Calculated properties

compound  symmetry  method  remark  formation energy per atom [eV atom⁻¹]
ordered InSbSe1.5Te1.5  #8  DFT (LDA)  doubtful: it includes the strain energy of another functional's geometry  -0.29
Cu3In2AlO6  C2/m  DFT (LDA)  doubtful: it includes the strain energy of another functional's geometry  -1.59